First-principles data

At the ωB97M-V//PBE0-D3(BJ) level, the gas-phase reaction BMe2(vinyl) → BHMe2 + C2H2 (remark: not checked against measurements) shows a reaction enthalpy at 298 K of 198.4 kJ/mol, a reaction Gibbs free energy at 298 K and 1 bar of 155 kJ/mol, a reaction Gibbs free energy at 500 K and 1 bar of 124 kJ/mol and a reaction Gibbs free energy at 700 K and 1 bar of 93 kJ/mol.